Calculated properties

an O vacancy near the interface of monoclinic HfO2(001) on amorphous SiO2, 4.6 Å into the amorphous SiO2 from interface 2, at a site bonded to 2 Si
functional: TASK
remark: one site in one model; shallow levels aren't counted
stable charge with the Fermi level at the VBM of monoclinic HfO2: 2 e
stable charge with the Fermi level at the CBM of monoclinic HfO2: 0.00 e